Computed values

| Crystal | Space group | Method | Remark | Result | expt. |
|---|---|---|---|---|---|
| VCoB8 | P21/c | r²SCAN | - | energy of formation -0.18 eV/atom | - |
| La1 O5 Sc1 Sr2 | P-421m | r²SCAN | - | volume 15.4 Å³/atom | - |
| Mn2 O5 Si1(001) surface | C2/c | r²SCAN | - | surface energy 0.94 J/m2 | - |
| C1 O1 Se1 Th2 | P3m1 | r²SCAN | - | net moment 0.00 μB/atom | - |
| Al1 Be9 Fe6 Nb3 Sc5 | R3m | r²SCAN | - | energy of formation -0.10 eV/atom | - |
| Mg7 Mn6 Ni1 O14 | R-3 | r2SCAN+U | - | largest atomic moment 4.23 μB; lead of parallel spins over the best other order -55 meV per magnetic atom | - |
| B1 Sc3 Sn4 | C2 | r²SCAN | the magnetic order is undecided | largest atomic moment 0.06 μB; magnetisation 0.00 T; size of the spin polarisation at Fermi level 4 %; lead of parallel spins over the best other order 1 meV per magnetic atom | - |
| As2 Se3 | C2/m | r2SCAN+D4 | - | shear modulus 19 GPa; Young's modulus 46 GPa | As2 Se3 (amorphous): shear modulus 7 GPa (solid-like (unrelaxed) modulus of the glass); As2 Se3 (amorphous, glass): Young's modulus 18.3 GPa |
| Cs2 O7 Sr1 Te2 | P3m1 | AFQMC on cohesion (against r2SCAN) | - | correction by AFQMC to the cohesive energy -0.03 eV per atom | - |
| H1 P1 Th1(10-10) surface | P63/mmc | LDA | - | ionization energy 4.29 eV | - |
| Ca1 O6 P2 Ti1 | P-1 | r2SCAN+U | - | volume 13.2 Å³/atom | - |
| ZrV2O5 | Cmcm | r2SCAN+U | - | energy of formation -2.72 eV/atom | - |
| VAu5BeSb3 | P4/mmm | r2SCAN+rVV10 | - | density 11.05 g/cm³; energy above competing phases 251 meV/atom; cohesive energy 3.49 eV/atom; states at Fermi level 0.51 per eV per atom | - |
| Al2 As4 Be1 Ge2 | C2 | r2SCAN+rVV10 | - | density 4.38 g/cm³; energy above competing phases 21 meV/atom; cohesive energy 3.88 eV/atom | - |
| F4 Ti1 | I4/mmm | r2SCAN+U+rVV10 | - | energy of formation -3.54 eV/atom | F4 Ti1 (Pnma): formation enthalpy -1649.3 kJ/mol (298.15 K) |
| Se1 Te1 | P1 | r2SCAN+rVV10 | - | shear modulus 14 GPa; Young's modulus 35 GPa | - |
| AgZrNS | Pmn21 | r²SCAN | - | volume 17.5 Å³/atom | - |
| MgAl2Se4 | Fd-3m | HSE | - | calculated least direct gap 2.66 eV; calculated band gap with spin-orbit coupling 2.48 eV | - |
| Pb2 S1 | C2/m | r2SCAN+rVV10 | - | density 8.90 g/cm³; energy above competing phases 42 meV/atom; cohesive energy 3.50 eV/atom; states at Fermi level 0.21 per eV per atom | - |
| Ti3BeO | Cmcm | r²SCAN | - | bulk modulus 166 GPa | - |
| CoCuGa3 | P3m1 | r²SCAN | - | energy of formation -0.19 eV/atom | - |
| Tb4Fe2Ni2C4H | P42/mmc | r²SCAN | - | volume 14.4 Å³/atom | - |
| C14H6N6Se | P1 | G0W0 with the Bethe-Salpeter equation (from r2SCAN) | estimated for the indirect exciton, with the direct one at 1.20 eV | calculated optical gap by G0W0 and the Bethe-Salpeter equation 1.09 eV | - |
| MnTeO3 | Pnma | r2SCAN+U with spin-orbit coupling | - | canting angle 0.70 °; weak moment per magnetic atom 0.059 μB | - |